Calculated properties

compound & space group & system & method & remark & result \\
\hline
polar orthorhombic Hf0.5Zr0.5O2 (space group 29) with cation-site Nd at 12.5% and compensating O vacancies on 3.12% of the O sublattice & - & zero external stress, single Hf14Zr14Nd4O62 SQS cell, concerted ferroelectric switching by O migration across the cation layers via Pbcm & r²SCAN & not checked against measurements & switching barrier 167.6 meV per formula unit; energy of the reversed state relative to the start, with the dopants left in place 29.1 meV per formula unit; spontaneous polarization (half the charge switched along c) 69.3 μC/cm² \\
dried amorphous SiO2, with strained, exposed Si and 1.4 free OH per nm² & - & Si3H8 adsorbed, 1.45 nm² cell, gas at 10 Pa & transition-state theory on HSE06-D3(BJ)//r2SCAN+rVV10 & not checked against measurements; one patch of a glass that a learned potential made; the slab has a lower form & log10 of the equilibrium fractional coverage by the intact molecule, ignoring reactions (250 °C) -6.7 \\
isolated Ti⁰–La⁰ atom pair & - & lowest state found, a positive value means La is the positive end of the dipole & scalar-relativistic r2SCAN & - & dipole moment (2.2 Å apart) 2.73 D \\
initially bare TiN(100), then modified (N replaced by O: 1.4 per nm²) & - & recoil ejection of TiO from the surface, kick along the outward normal to the group TiO as a whole with ligands that it shared with its neighbours, which has 4 Ti-N and 4 O-Ti bonds to the surface and whose Ti lies 0.20 Å below the highest atom, 0.71 nm² cell at 0 K & r2SCAN molecular dynamics & not checked against measurements & outward kinetic energy left to the TiO once it has escaped (estimated after a recoil of 11.17 eV) 0.58 eV; outward kinetic energy left to the TiO once it has escaped (estimated after a recoil of 17.78 eV) 6.88 eV \\
titanium monosilicide & #62 & unsupported 0.75-nm-thick nanosheet with (001) faces, made, 12 atomic layers, both surfaces Si/Ti-terminated and cleaved 1.13 Å above the next Si/Ti layer & RPBE on rescaled r2SCAN geometries & - & density of states at the Fermi level 0.716 states/(eV atom) \\
vdW heterojunction of 1L HfS2 on 1L GaS with antiparallel AbbA-BaC stacking order & - & atomic planes listed from the bottom, A/B/C for anions, layers strained to share one in-plane unit cell & r2SCAN+rVV10 & not checked against measurements & interlayer spacing between the facing atomic planes 3.174 Å; electrostatic potential step (vacuum above minus below) -8.8 mV; interlayer shear mode of rigid layers 13.1 cm-1; interlayer breathing mode of rigid layers 30.6 cm-1; electron transfer from the lower layer to the upper 0.33 ×10¹² cm⁻² \\
a-TiO2 with a surface OH coverage of 4.1 per nm² & - & reaction O-H* + MoO2Cl2 → O-MoO2Cl* + HCl at a full inhibitor layer of bis(dimethylamino)dimethylsilane (bound by SiMe2(NMe2)2 + H* → SiC4H12N* + C2H7N; 2.0 per nm²), less one molecule per cell,, 1.46 nm² surface unit cell, gas-phase pressure of 10 Pa & transition-state theory on rev-vdW-DF2//r2SCAN+rVV10 & not checked against measurements; one patch of a glass that a learned potential made; with estimated vibrations & log10 of the net rate per site in s⁻¹, ignoring competing reactions (250 °C) 0.5; log10 of the net rate per site in s⁻¹, ignoring competing reactions (400 °C) 0.3; log10 of the net rate per site in s⁻¹, ignoring competing reactions (550 °C) 0.2 \\
wurtzite Al0.67Sc0.33N alloyed with Zn and Si at 2.08% and 2.08% of the cation sites, respectively & - & no applied stress, one SQS realization with cell contents Al30Sc16SiZnN48 & r²SCAN & the same calculation in r2SCAN+rVV10 missed its lab check & electromechanical coupling kt² 19.1 % \\
α-AlF3 & R-3c & Sb on Al's site & HSE & a charge may not be stable; the host's gap may be too narrow & transition level above valence band (+2/+1) 3.98 eV; transition level below conduction band (+2/+1) 6.55 eV; transition level above valence band (+1/0) 4.07 eV; transition level below conduction band (+1/0) 6.46 eV; transition level above valence band (-2/-3) 10.46 eV; transition level below conduction band (-2/-3) 0.07 eV \\
gas-phase abstraction Mo(PhEt)2 + OH → Mo(cyclo[C(CHCH3)CHCHCHCHCH])(PhEt) + H2O & - & PhEt: ethylbenzene & transition-state theory with Eckart tunneling on PBE0-D3(BJ)//ωB97X-D3(BJ) & not checked against measurements; in ωB97M-V at 300 °C it's limited by collisions, so only an upper bound; overstated, as the saddle lies below the reactants & log10 of the rate constant in cm³ molecule⁻¹ s⁻¹ (100 °C, high-pressure limit) -9.3; log10 of the rate constant in cm³ molecule⁻¹ s⁻¹ (200 °C, high-pressure limit) -9.2; log10 of the rate constant in cm³ molecule⁻¹ s⁻¹ (300 °C, high-pressure limit) -9.2; log10 of the rate constant in cm³ molecule⁻¹ s⁻¹ (400 °C, high-pressure limit) -9.1 \\
amorphous In-Ga-Zn-O (In:Ga:Zn = 10:1:1) & - & O atom (bonded to 4 In; to 3 In without the defect; 3.06 Å from the defect) at interstitial H (charge -1; as H on metal; nearest metals In at 1.8 Å, In at 2.0 Å, Ga at 3.2 Å, In at 3.3 Å and Zn at 3.5 Å) & LAK on r2SCAN geometries & such values missed their lab check; a learned potential made the glass; usually not the lowest form at this charge & quadrupole coupling C_Q of ¹⁷O 2.18 MHz \\
ruthenium monosilicide & #221 & freestanding 0.56-nm-diameter nanowire oriented along the [111] direction, 10-atom Ru5Si5 repeat unit & PBEsol on rescaled r2SCAN geometries & - & density of states at the Fermi level 0.421 states/(eV atom) \\
bare (0001) face of ruthenium & - & reaction RuO4 → RuO3* + O* at a full inhibitor layer of butyl(dimethylamino)dimethylsilane (bound by SiMe2(nBu)(NMe2) → SiC8H20N* + ½ H2; 1.9 per nm²), 1.57 nm² surface unit cell, gas-phase pressure of 10 Pa & transition-state theory on r2SCAN+rVV10 & not checked against measurements; an unconfirmed saddle; the inhibitors move aside, over an unknown barrier; with estimated vibrations & log10 of the net rate per site in s⁻¹, ignoring competing reactions (150 °C) 4.3; log10 of the net rate per site in s⁻¹, ignoring competing reactions (250 °C) 4.3; log10 of the net rate per site in s⁻¹, ignoring competing reactions (350 °C) 4.2 \\
gas-phase reaction SiH3(nBu) → SiH2 + butane & - & - & PBE0-D3(BJ) & the same calculation in ωB97M-V missed its lab check & activation enthalpy at 298 K (one step) 279.0 kJ/mol; activation entropy at 298 K and 1 bar (one step) 9 J/(mol K) \\
amorphous Ga-Zn oxide (Ga:Zn = 1:2) & - & O atom (of those within 4 Å) whose 1s level changes most at interstitial H (charge -1) & HSE06 ΔSCF on r2SCAN geometries & not checked against measurements; a learned potential made the glass; some sites include a lasting rearrangement of the glass; most sites probably have a lower form & scatter (1σ) of the core-level O 1s binding-energy shift (over 8 sites) 0.26 eV \\
rutile SnO2 & P42/mnm & N on O's site, charge +3, spin 1, about C1 symmetry, nucleus: Sn with 6 O at 1.96 to 2.30 Å, 3.15 Å from the atom with the most spin & PBEsol on HSE06 geometries & this charge is never the stable one; the isotropic part lacks core polarization & isotropic ¹¹⁹Sn hyperfine coupling a -94.6 MHz; axial ¹¹⁹Sn hyperfine coupling b (A∥ = a + 2b) -8.24 MHz \\
fcc gold bicrystal with a Σ3 [1-10] asymmetric tilt boundary joining (55-7) and (-1-13) planes & - & - & RPBE & not checked against measurements; a lower structure may exist; may depend on the cell's size & work of separation 0.91 J/m² \\
BI3 adsorbed on Mo(111) & - & - & RPBE//rev-vdW-DF2 & the same calculation in rev-vdW-DF2 missed its lab check & adsorption energy (negative if bound) -0.92 eV; formation energy (against HI(g), BH3(g) and H2(g)) -2.39 eV \\
niobium monoarsenide & #109 & unsupported 0.68-nm-thick nanosheet with (112) faces, made, 6 atomic layers thick, inequivalent surfaces, Nb termination on top & PBEsol on rescaled r2SCAN geometries & not checked against measurements & excess energy over the bulk crystal (0 K) 0.669 eV/atom; excess energy per nominal surface area (0 K) 2.09 J/m² \\
hcp metallic lead & #194 & - & HSE & not checked against measurements; the lattice has imaginary phonons at 295 K in one or more functionals & ballistic conductance per area (across the (0001) plane) 0.897 ×10¹⁵ S/m²; ballistic conductance per area (across the (10-10) plane) 0.835 ×10¹⁵ S/m²; ballistic conductance per area (across the (11-20) plane) 0.808 ×10¹⁵ S/m²; ballistic conductance per area (across the (10-11) plane) 0.886 ×10¹⁵ S/m²; ballistic conductance per area (mean over all planes) 0.876 ×10¹⁵ S/m² \\
Si–Ge bond cleavage in SiH(SiH3)2-GeH3 (a cluster model of SiGe) by OH⁻ in aqueous solution & - & microsolvated by 3 extra waters, 1 mol/L etchant, associative route & ωB97M-V/C-PCM//B3LYP-D4 & this method missed its lab check; ωB97M-V's barriers for Ge and SiGe are far above those from measured etch rates & Gibbs energy barrier at 25 °C (largest rise from the reactants or any minimum reached first) 50.5 kJ/mol; log10 of the Eyring rate per bond in s⁻¹ (25 °C, 1 mol/L of etchant) 4.0 \\
AlN(10-10), with one F on each top Al and one H on each top N & - & etch step *AlF + *NH + HF(g) + HF(g) → *AlF-F + *NH-H + HF(g) (HF splitting its H-F bond over AlF and NH, with a second HF as the proton's relay), 0.93 nm² cell & RPBE//r2SCAN+rVV10 & not checked against measurements; a better way to the gas may need less & overall barrier (largest rise from any state to a later one, desorption included) 2.39 eV \\
β-gallia & #12 & Li at the Ga position (Li(Ga)), Ga tetrahedral site, q = -2, defect density 1e20 cm⁻³, without phonon–carrier scattering & r2SCAN + T-matrix and Boltzmann transport & this method missed its lab check on dopants that give free carriers; the defect's scattering is probably a little low; the change in the bonds probably reaches beyond the atoms calculated; the longest shear waves are probably too slow & mean phonon-defect scattering rate (1 THz) 0.34 ns⁻¹ \\
La in place of Al in the a-Al2O3 stack between TiN(001) electrodes & - & distance 3.0 Å to the electrode's outermost atomic plane, interface 1, bonds to 4 O, 8.6×10¹³ cm⁻² & GGA-PBEsol & one site in one model & number of Bader electrons that the electrode gains from the defect -0.01; Bader charge of the La atom 2.03 e \\